Computed values

When rhombohedral Ca4PdPt2Ag (space group R-3m, #166) is calculated with DFT (r2SCAN), the reflectance (450 nm) is 55 %, the reflectance (550 nm) is 65 %, the reflectance (633 nm) is 71 % and the reflectance (650 nm) is 72 %.
When monoclinic Cu2HfTe2Se (space group C2/m, #12) is calculated with r2SCAN shifted to the HSE06 gap, the calculated onset above band gap is 0.21 eV, the onset of direct absorption at 10 per μm is 1.85 eV, the direct absorption at 589 nm is 15 per μm and the efficiency of an ideal solar cell 0.5 μm thick by direct absorption is 24.2 %.
We ran DFT (r2SCAN) on hexagonal Nb4InC2P (space group P-6m2, #187) and found that its volume is 14.8 Å³/atom.
When tetragonal La2Ir3PdAl4 (space group P-4m2, #115) is calculated with DFT (r2SCAN), the electrons per atom (filled shells, Pd 4d) is 9.3, the band centre from the Fermi level (filled shells, Pd 4d) is -3.97 eV, the electrons per atom (filled shells, Al 3p) is 2.0 and the band centre from the Fermi level (filled shells, Al 3p) is -3.36 eV.
We ran r2SCAN+rVV10 on trigonal EuMn2O8 (space group P-3m1, #164) and found that its mean Bader basin volume (Eu) is 16.6 Å³, its mean Bader basin volume (Mn) is 6.9 Å³ and its mean Bader basin volume (O) is 15.5 Å³.
When triclinic C18H13BrSe (space group P-1, #2) is calculated with r2SCAN+rVV10, the electron mass (at 14° from b) is 6.6 m_e, the electron mass (at 20° from the normal to the bc plane) is 13 m_e and the electron mass (at 10° from the normal to the ab plane) is 45 m_e.
We ran DFT (r2SCAN) on rhombohedral Cu2Cr3AsS8 (space group R-3m, #166) and found that its nearest neighbours (Cu–S) is 2.25 Å, its nearest neighbours (Cr–S) is 2.39 Å and its nearest neighbours (As–S) is 2.45 Å.
We ran DFT (r2SCAN) on monoclinic Pd8Ag2Bi (space group C2/m, #12) and found that its states at the Fermi level is 0.44 per eV per atom.